Co2CuO5Zn2 [Amm2, #38] | DFT (r2SCAN) | magnetization M: 0.5 μB/atom
fcc Fe [Fm-3m] | WC | magnetization M: 2.5 μB/atom [expt.: Fe (fcc, Fm-3m): saturation moment per atom = 2.5 μB (film, metastable fcc, epitaxial, high-spin, lattice constant 3.65 A)]
O [P42/mnm, #136], at 4.5 GPa | ωB97X | magnetization M: 1.0 μB/atom
Mn2CoNi3 [Cmmm] | optB88-vdW | magnetization M: 1.3 μB/atom
O6RuTaTi [P42nm, #102], -1.5% biaxial strain in the (001) plane, other dimensions held | hybrid DFT (HSE06) | magnetization M: 0.1 μB/atom
Co2Pt [C2/m], spins up-up-down-down | DFT (r2SCAN) | magnetization M: 0.0 μB/atom
corundum-type O3V2, at 9 GPa | SCAN+rVV10 | magnetization M: 0.8 μB/atom
Fe3Mn3NiPd [Cmcm, #63], at 1.5 GPa | DFT-PBEsol | magnetization M: 2.0 μB/atom
AgCo4FeGa2 [P4/mmm, #123] | DFT (r2SCAN) | magnetization M: 1.0 μB/atom
AsCu5Mn [P4/mmm, #123], at 5 GPa | DFT-PBEsol | magnetization M: 0.6 μB/atom
Ce2MnIr4As3 [P-4m2] | DFT (r2SCAN) (remark: not the ground state; doubtful: the cell isn't fully relaxed) | magnetization M: 0.6 μB/atom
Al2B6Fe6Ga [C2/m, #12] | DFT (r2SCAN) | magnetization M: 0.6 μB/atom